Computed values

compound; space group; method; result; expt.
MgAu3; I4/mmm; r2SCAN; "D_calc 14.79 g/cm^3; formation energy ΔEcp relative to the most competing phases 5 meV/atom; cohesive energy 3.40 eV/atom; total DOS at the Fermi energy 0.24 per eV per atom"; -
FeB-type MnB; -; r2SCAN; "D_calc 6.56 g/cm^3; formation energy ΔEcp relative to the most competing phases -81 meV/atom; cohesive energy 5.18 eV/atom; total DOS at the Fermi energy 0.19 per eV per atom"; density = 6.45 g/cm³ (FeB type, directly measured, not X-ray, direct density measurement)
Tm2Ni4InAl; Pmm2; PBEsol; "D_calc 9.20 g/cm^3; total DOS at the Fermi energy 0.58 per eV per atom"; -
Ba2MgAl4Si; P4mm; PBE; "D_calc 3.52 g/cm^3; cohesive energy 3.25 eV/atom; total DOS at the Fermi energy 0.22 per eV per atom"; -